According to HSE06, interstitial germanium in wurtzite beryllium oxide (P6_3mc, No. 186) (most stable configuration on the diffusion path) (remark: a rival form or path lies close; not checked against measurements) has a lowest principal value of the force dipole tensor at defect charge q = 0 (positive when it dilates the crystal) of 28.1 eV, an intermediate principal elastic dipole component, charge 0 (sign convention: positive = expansive) of 37.5 eV and an elastic dipole tensor, max. principal value (q = 0, > 0 for expansion) of 41.6 eV.
According to r²SCAN, P on Si's site next to a vacancy of Si in ZrSiO4 (I41/amd) (in its lowest form at each charge) (remark: the supercell may bias an open shell's anisotropy; not checked against measurements) has a lowest principal value of the force dipole tensor at defect charge q = 0 (positive when it dilates the crystal) of 1.8 eV, an intermediate principal elastic dipole component, charge 0 (sign convention: positive = expansive) of 2.6 eV and an elastic dipole tensor, max. principal value (q = 0, > 0 for expansion) of 11.4 eV.
At the r²SCAN level, a vacancy–tungsten defect pair (V_Ge–W_Ge) in rutile germanium dioxide (P4_2/mnm, No. 136) (most stable configuration on the diffusion path) (remark: not checked against measurements) shows a lowest eigenvalue of the elastic dipole tensor in charge state -2, with the Fermi level at the VBM (positive for lattice expansion) of 6.4 eV, an intermediate principal value of the elastic dipole tensor (positive = expansive) for charge state -2, Fermi level at the VBM of 18.6 eV and a P1 in the -2 charge state for EF = Ev (elastic dipole principal values ordered P1 ≥ P2 ≥ P3, positive for dilatation of the crystal) of 18.8 eV.
According to DD-r2SCAN, a sulfur–carbon defect pair (S_C–C_Si) in 4H-silicon carbide (P6_3mc, No. 186) (minimum-energy configuration at every charge state) (remark: not checked against measurements) has a lowest eigenvalue of the elastic dipole tensor in charge state +1, with the Fermi level at the VBM (positive for lattice expansion) of -6.0 eV, an intermediate principal value of the elastic dipole tensor (positive = expansive) for charge state +1, Fermi level at the VBM of -0.6 eV and a P1 in the +1 charge state for EF = Ev (elastic dipole principal values ordered P1 ≥ P2 ≥ P3, positive for dilatation of the crystal) of 15.1 eV.
According to DD-r2SCAN, a zirconium–titanium defect pair (Zr_Al–Ti_Al) in wurtzite aluminum nitride (minimum-energy configuration at every charge state) (remark: the spin is unsure; not checked against measurements) has a lowest eigenvalue of the elastic dipole tensor in charge state -1, with the Fermi level at the VBM (positive for lattice expansion) of 2.7 eV, an intermediate principal value of the elastic dipole tensor (positive = expansive) for charge state -1, Fermi level at the VBM of 29.6 eV and a P1 in the -1 charge state for EF = Ev (elastic dipole principal values ordered P1 ≥ P2 ≥ P3, positive for dilatation of the crystal) of 31.5 eV.
According to DD-r2SCAN, a sulfur–indium defect pair (S_O–In_Hf) in m-hafnium oxide (minimum-energy configuration at every charge state) (remark: not checked against measurements) has a lowest eigenvalue of the elastic dipole tensor in charge state +1, with the Fermi level at the VBM (positive for lattice expansion) of 6.5 eV, an intermediate principal value of the elastic dipole tensor (positive = expansive) for charge state +1, Fermi level at the VBM of 15.9 eV and a P1 in the +1 charge state for EF = Ev (elastic dipole principal values ordered P1 ≥ P2 ≥ P3, positive for dilatation of the crystal) of 20.5 eV.
At the DD-r2SCAN level, a carbon–antimony defect pair (C_i–Sb_Si) in silicon-I (minimum-energy configuration at every charge state) shows a lowest eigenvalue of the elastic dipole tensor in charge state -1, with the Fermi level at the VBM (positive for lattice expansion) of 1.3 eV, an intermediate principal value of the elastic dipole tensor (positive = expansive) for charge state -1, Fermi level at the VBM of 7.7 eV and a P1 in the -1 charge state for EF = Ev (elastic dipole principal values ordered P1 ≥ P2 ≥ P3, positive for dilatation of the crystal) of 21.5 eV.
At the DD-r2SCAN level, gallium-site silver in zincblende gallium arsenide (F-43m, No. 216) (minimum-energy configuration at every charge state) shows a lowest eigenvalue of the elastic dipole tensor in charge state -1, with the Fermi level at the VBM (positive for lattice expansion) of -2.1 eV, an intermediate principal value of the elastic dipole tensor (positive = expansive) for charge state -1, Fermi level at the VBM of 5.1 eV and a P1 in the -1 charge state for EF = Ev (elastic dipole principal values ordered P1 ≥ P2 ≥ P3, positive for dilatation of the crystal) of 5.1 eV.
At the HSE06 level, N on O's site next to W on In's site in bixbyite In2O3 (Ia-3) (in its lowest form at each charge) (remark: the pair may not be bound; not checked against measurements) shows a lowest eigenvalue of the elastic dipole tensor in charge state +4, with the Fermi level at the VBM (positive for lattice expansion) of 5.4 eV, an intermediate principal value of the elastic dipole tensor (positive = expansive) for charge state +4, Fermi level at the VBM of 10.7 eV and a P1 in the +4 charge state for EF = Ev (elastic dipole principal values ordered P1 ≥ P2 ≥ P3, positive for dilatation of the crystal) of 11.7 eV.
According to DD-r2SCAN, a hydrogen–nitrogen defect pair (H_i–N_O) in theta-alumina (minimum-energy configuration at every charge state) (remark: the pair may not be bound; not checked against measurements) has a lowest eigenvalue of the elastic dipole tensor in charge state +2, with the Fermi level at the VBM (positive for lattice expansion) of -7.3 eV, an intermediate principal value of the elastic dipole tensor (positive = expansive) for charge state +2, Fermi level at the VBM of 11.6 eV and a P1 in the +2 charge state for EF = Ev (elastic dipole principal values ordered P1 ≥ P2 ≥ P3, positive for dilatation of the crystal) of 17.3 eV.
At the HSE06 level, O on N's site next to Sc on Ga's site in wurtzite GaN (P63mc) (in its lowest form at each charge) (remark: not checked against measurements) shows a lowest eigenvalue of the elastic dipole tensor in charge state +1, with the Fermi level at the VBM (positive for lattice expansion) of 2.9 eV, an intermediate principal value of the elastic dipole tensor (positive = expansive) for charge state +1, Fermi level at the VBM of 8.5 eV and a P1 in the +1 charge state for EF = Ev (elastic dipole principal values ordered P1 ≥ P2 ≥ P3, positive for dilatation of the crystal) of 10.2 eV.
According to GGA-PBEsol, a vacancy–sulfur defect pair (V_O–S_O) in rutile tin dioxide (P4_2/mnm, No. 136) (most stable configuration on the diffusion path) (remark: a rival form or path lies close; not checked against measurements) has a lowest eigenvalue of the elastic dipole tensor in charge state +2, with the Fermi level at the VBM (positive for lattice expansion) of 9.6 eV, an intermediate principal value of the elastic dipole tensor (positive = expansive) for charge state +2, Fermi level at the VBM of 13.1 eV and a P1 in the +2 charge state for EF = Ev (elastic dipole principal values ordered P1 ≥ P2 ≥ P3, positive for dilatation of the crystal) of 20.8 eV.
According to r²SCAN, Si on Zr's site next to Ta on Zr's site in monoclinic ZrO2 (P21/c) (in its lowest form at each charge) (remark: not checked against measurements) has a lowest eigenvalue of the elastic dipole tensor in charge state +1, with the Fermi level at the VBM (positive for lattice expansion) of -21.2 eV, an intermediate principal value of the elastic dipole tensor (positive = expansive) for charge state +1, Fermi level at the VBM of -3.5 eV and a P1 in the +1 charge state for EF = Ev (elastic dipole principal values ordered P1 ≥ P2 ≥ P3, positive for dilatation of the crystal) of -0.8 eV.
According to r²SCAN, a silicon–magnesium defect pair (Si_Hf–Mg_Hf) in HZO (Pc, No. 7) (chemically ordered alloy, most stable configuration at every charge state) (remark: not checked against measurements) has a lowest eigenvalue of the elastic dipole tensor in charge state -2, with the Fermi level at the VBM (positive for lattice expansion) of 5.0 eV, an intermediate principal value of the elastic dipole tensor (positive = expansive) for charge state -2, Fermi level at the VBM of 8.4 eV and a P1 in the -2 charge state for EF = Ev (elastic dipole principal values ordered P1 ≥ P2 ≥ P3, positive for dilatation of the crystal) of 16.9 eV.
At the GGA-PBEsol level, interstitial Ru in HfSiO4 (I41/amd) (in the lowest form on its migration path) (remark: the supercell may bias an open shell's anisotropy; not checked against measurements) shows a lowest eigenvalue of the elastic dipole tensor in charge state +1, with the Fermi level at the VBM (positive for lattice expansion) of 6.6 eV, an intermediate principal value of the elastic dipole tensor (positive = expansive) for charge state +1, Fermi level at the VBM of 12.6 eV and a P1 in the +1 charge state for EF = Ev (elastic dipole principal values ordered P1 ≥ P2 ≥ P3, positive for dilatation of the crystal) of 16.1 eV.
According to r²SCAN, Ge on Y's site next to N on O's site in cubic Y2O3 (Ia-3) (in its lowest form at each charge) (remark: not checked against measurements) has a lowest eigenvalue of the elastic dipole tensor in charge state -2, with the Fermi level at the VBM (positive for lattice expansion) of 7.9 eV, an intermediate principal value of the elastic dipole tensor (positive = expansive) for charge state -2, Fermi level at the VBM of 8.9 eV and a P1 in the -2 charge state for EF = Ev (elastic dipole principal values ordered P1 ≥ P2 ≥ P3, positive for dilatation of the crystal) of 14.0 eV.
At the r²SCAN level, aluminum-site bismuth in rhombohedral perovskite lanthanum aluminate (minimum-energy configuration at every charge state) (remark: rough, as the host's stress is far from linear; not checked against measurements) shows a lowest principal value of the force dipole tensor at defect charge q = 0 (positive when it dilates the crystal) of 27.8 eV, an intermediate principal elastic dipole component, charge 0 (sign convention: positive = expansive) of 44.7 eV and an elastic dipole tensor, max. principal value (q = 0, > 0 for expansion) of 44.7 eV.
At the r²SCAN level, a zinc–chlorine defect pair (Zn_Ga–Cl_O) in monoclinic gallium oxide (minimum-energy configuration at every charge state) (remark: not checked against measurements) shows a lowest eigenvalue of the elastic dipole tensor in charge state +2, with the Fermi level at the VBM (positive for lattice expansion) of 5.9 eV, an intermediate principal value of the elastic dipole tensor (positive = expansive) for charge state +2, Fermi level at the VBM of 17.9 eV and a P1 in the +2 charge state for EF = Ev (elastic dipole principal values ordered P1 ≥ P2 ≥ P3, positive for dilatation of the crystal) of 19.7 eV.